* initially bare amorphous HfO$_2$, then with 0.8 HBr per nm² added, recoil ejection of Br from the surface, one trajectory with 5.534 eV imparted along the outward normal to the topmost atom, Br, held to the surface by 1 Br-Hf bond, 1.19 nm² surface cell at 0 K: r2SCAN molecular dynamics (remark: the fragment may still share charge with the slab where its flight was stopped; a learned potential made the glass) maximum attractive force on the departing Br atom 1.92 eV/Å, Br height change z − z$_0$ at the peak restoring force 0.68 angstrom, ejection angle from the surface normal as the Br clears the surface 8 degrees, surface-parallel component of the Br kinetic energy at escape 0.04 eV, slab kinetic energy as the Br atom clears the surface 0.15 eV, largest substrate-atom displacement u$_{max}$ at the instant the emitted Br gets clear 0.57 angstrom